Simulation summary

* Mg₄VN₄ (P4̄3m): LDA density of states within about 0.2 eV of the Fermi level 0.358 states/eV per atom, spin polarisation near the Fermi level 92.01 %, largest spin moment on one atom 0.842 μB
* Sr₂RuSnO₆ (P4/mmm), at p = 5 GPa: r2SCAN density of states within about 0.2 eV of the Fermi level 0.190 states/eV per atom, spin polarisation near the Fermi level -96.75 %, largest spin moment on one atom 1.437 μB
* PtNi₃ (Pmmm), +2.4% strain along [010], no Poisson relaxation: LDA density of states within about 0.2 eV of the Fermi level 1.710 states/eV per atom, spin polarisation near the Fermi level -65.48 %, largest spin moment on one atom 0.675 μB
* CuInO2 (P4mm): PBEsol density of states within about 0.2 eV of the Fermi level 0.379 states/eV per atom, mean Fermi velocity 4.849 10⁵ m/s
* Al₂PBr (P4/mmm): PBE density of states within about 0.2 eV of the Fermi level 0.359 states/eV per atom, mean Fermi velocity 9.133 10⁵ m/s
* CoS (P4/nmm), on the lattice of FeS: LDA (VWN) density of states within about 0.2 eV of the Fermi level 1.051 states/eV per atom, mean Fermi velocity 2.478 10⁵ m/s, spin polarisation near the Fermi level 18.16 %, largest spin moment on one atom 0.216 μB
* Pt (Fm-3m), at 5 GPa: LDA+SOC density of states within about 0.2 eV of the Fermi level 1.593 states/eV per atom, mean Fermi velocity 4.029 10⁵ m/s
* NbSnS₃Se (P3m1): PBEsol density of states within about 0.2 eV of the Fermi level 0.421 states/eV per atom
* Ti₂YScO₆ (P3m1): SCAN density of states within about 0.2 eV of the Fermi level 0.359 states/eV per atom, spin polarisation near the Fermi level 99.99 %, largest spin moment on one atom 0.956 μB
* ScAu₂ (I4/mmm): WC density of states within about 0.2 eV of the Fermi level 0.354 states/eV per atom, mean Fermi velocity 5.757 10⁵ m/s
* rock-salt SiC (Fm-3m): PBE density of states within about 0.2 eV of the Fermi level 0.151 states/eV per atom, mean Fermi velocity 5.057 10⁵ m/s, shear modulus (Hill average) 197.3 GPa, Young's modulus (Hill average) 466.6 GPa, elastic constant C11 386.9 GPa, elastic constant C12 174.1 GPa; vs experimental value: SiC (phase not stated): shear modulus = 179 GPa (ceramic, 293 K, sintered); SiC (α, P63mc): Young's modulus = 410 GPa (ceramic)
* Li₂AuP (P6₃/mmc): r2SCAN density of states within about 0.2 eV of the Fermi level 0.070 states/eV per atom
* TiTa₃NbC₅ (R3m), uniaxially strained by -2% along [0001]: RPBE density of states within about 0.2 eV of the Fermi level 0.281 states/eV per atom
* Cu₂MnGaSe₄ (I4̄), uniaxially strained by -1% along [001]: LDA density of states within about 0.2 eV of the Fermi level 0.317 states/eV per atom, spin polarisation near the Fermi level 99.89 %, largest spin moment on one atom 4.205 μB
* Ba₃Ca₃GaBiO₂ (P4̄m2): LDA (remark: doubtful) density of states within about 0.2 eV of the Fermi level 0.230 states/eV per atom
* W₄MoN₅ (Amm2): PBE density of states within about 0.2 eV of the Fermi level 0.534 states/eV per atom
* TiRuSi₂ (Pmn2₁): PBE density of states within about 0.2 eV of the Fermi level 0.614 states/eV per atom
* NaCuAs (P6₃/mmc): r2SCAN density of states within about 0.2 eV of the Fermi level 0.652 states/eV per atom
* FeCo₇ (P4/mmm), uniaxially strained by -0.5% along [100]: PBEsol density of states within about 0.2 eV of the Fermi level 1.111 states/eV per atom, spin polarisation near the Fermi level -64.37 %, largest spin moment on one atom 2.533 μB, energy relative to the unstrained cell 0.150 meV/atom, uniaxial stress, positive in tension -0.791 GPa
* Ag₂PdGeO₄ (I4̄m2): PBEsol density of states within about 0.2 eV of the Fermi level 0.349 states/eV per atom
* MgCuAsBr (P4/mmm): rSCAN density of states within about 0.2 eV of the Fermi level 0.601 states/eV per atom, mean Fermi velocity 4.464 10⁵ m/s
* Cu₃PS₄ (Pm), biaxial ε∥ = +1.6%, (001) plane: PBEsol density of states within about 0.2 eV of the Fermi level 0.402 states/eV per atom, energy relative to the unstrained cell 4.179 meV/atom
* alpha-Ta, at p = 8 GPa: PBE density of states within about 0.2 eV of the Fermi level 1.278 states/eV per atom, mean Fermi velocity 6.238 10⁵ m/s
* Ba₂TiMoS₆ (P3̄m1): PBEsol density of states within about 0.2 eV of the Fermi level 0.443 states/eV per atom